compound; space group; system; theory; remark; highest optical phonon frequency at Γ [cm⁻¹]
In3YSb2Te6; Cm; -; r2SCAN meta-GGA; without LO-TO splitting; 164
Ti5MoCo4; P4/mmm; -0.75% biaxial strain in the (110) plane; DFT (PBEsol); without LO-TO splitting; 345
ZnHf2N; P63/mmc; external pressure of 1.5 GPa; HSE06 hybrid DFT; without LO-TO splitting; 564
Mo2TiSe6; P3m1; -1.5% biaxial strain parallel to (0001), zero out-of-plane strain; rVV10; without LO-TO splitting; 326